We ran RPBE//r2SCAN+rVV10 on the reaction Mo(MeCp)(CO)2(NO) → O* + C8H7MoNO2* (Mo(MeCp)(CO)2(NO) = dicarbonyl(methylcyclopentadienyl)(nitrosyl)molybdenum) on clean Mo(110) (1.12 nm² periodic slab model) (remark: not checked against measurements) and found that its reaction energy from the separated reactants to the adsorbed products, with the surface annealed is -7.09 eV.